Within r²SCAN+rVV10, one Ar atom on free-standing graphene with a six-atom hole (one ring) whose 6 rim atoms are replaced by N (remark: r2SCAN+rVV10 missed its lab check on the few such cases measured) is found to have a ΔE (free gas → permeation TS) of 0.66 eV, an energy of physisorption (negative if energetically favourable) of -0.152 eV and a permeation barrier from the physisorbed state of 0.81 eV.